First-principles data

When NiCo$_3$ in Pmmn is calculated with r²SCAN, the largest local moment is 1.94 Bohr magnetons, the magnetisation μ$_{0M}$ is 1.65 T, the absolute DOS spin polarization at E$_F$ is 51 % and the ferromagnetic stabilization energy relative to the lowest competing magnetic order is 123 meV per magnetic atom.